DFT results

formula	system	theory	remark	Bader charge of Ru (ground state) [e]	Bader charge of Ru (with the core hole, counting its charge) [e]	adsorbate's gain of Bader electrons with the core hole (which overstates the charge transfer)
Ru(0001) (clean surface)	Ru atom (bonded to 5 O, and to 2 Ru of the surface) of intact adsorbed Ru(acac)3, 0.63 nm⁻² coverage	r2SCAN on r2SCAN+rVV10 geometries	partly dissociated, with a bond stretched by over 18%	1.12	0.80	1.08